| Crystal | Case | Method | Calculated thin-slab band gap including surface states before the reaction [eV] | top of the slab's occupied states referenced to vacuum before the step [eV] | Vacuum-aligned lowest empty level of the slab before the surface reaction [eV] | Calculated thin-slab band gap including surface states at the transition state [eV] | Calculated electronic gap of the thin slab model with its surface states following the reaction and release of any volatile product [eV] | Highest occupied orbital energy E_HOMO of the reacted slab (vacuum level at zero, any gaseous product desorbed) [eV] |
|---|---|---|---|---|---|---|---|---|
| β-Si3N4(0001) with 6.0 NH2 and 6.0 NH per nm² | reaction N-H* + GeMe4 → N-GeMe3* + CH4 (first ligand exchange), 1.50 nm² cell | HSE06-D3(BJ)//r²SCAN+rVV10 | 4.14 | -4.87 | -0.73 | 3.62 | 4.18 | -4.92 |